At the r²SCAN+rVV10 level, Ir(111) on TiN(001) (rock salt structure) shows a work of separation of 3.00 J/m2, an effective work of adhesion min(W_sep, 2γ_metal) of 3.00 J/m2, a contact angle of 88.2 degrees and a vertical distance across the interface of 2.23 Å.
According to r²SCAN+rVV10 with HSE06 band edges, Fm-3m Li2Te(111) on F-43m ZnSe(100), fit 4 has a valence band offset Ev(Li2Te) − Ev(ZnSe) of -0.167 eV and a conduction band offset Ec(Li2Te) − Ec(ZnSe) of 0.411 eV.
At the r²SCAN+rVV10 with HSE06 band edges level, Pd(001) on Pb-ended PbTiO3(100) (tetragonal perovskite structure) shows a Schottky barrier height for electrons of 1.67 eV.
At the r²SCAN+rVV10 with HSE06 band edges level, Pm-3m LaZn(110) on P63mc AlN(11-20) (remark: this method failed a lab check: a barrier's change between two metals on one substrate) shows a Schottky barrier height for electrons of 2.72 eV and a Schottky barrier height for holes of 2.92 eV.
According to r²SCAN+rVV10, Pm-3m TmMg(110) on P42/mnm ZnF2(110) has a shortest nearest-neighbor distance across the interface of 1.94 Å and an interface dipole (ID) of -0.737 eV.
According to r²SCAN+rVV10, the Ar(100) [Fm-3m]/4H SiC(11-20) interface has a work of separation of 0.177 J/m2, a shortest nearest-neighbor distance across the interface of 3.41 Å and an interface dipole (ID) of -0.427 eV.
According to r²SCAN+rVV10, the Al(111) [Fm-3m]/InN(0001)B [P63mc] interface, fit 4 (remark: this method failed a lab check: work of separation) has a work of separation of 2.86 J/m2.
According to DFT (r2SCAN), the Mo/ZnS(110) interface has an interface energy per unit area of 1.21 J/m2.